Calculations on O at a subsurface interstitial site of Ru(10$\bar{1}$0) (O coverage 14.4 atoms/nm² (10 per cell), most weakly bound atom at its most stable site 2.15–4.3 Å below the surface, the rest staying adsorbed) with rev-vdW-DF2 yield a vertical offset of O above the highest atoms of the clean substrate of -2.93 Å, a r(O–nearest Ru) of 1.91 Å, a distance d_O–O to the nearest neighbouring O of the overlayer of 4.88 Å and an atoms-in-molecules (AIM) charge of oxygen of -0.92 e.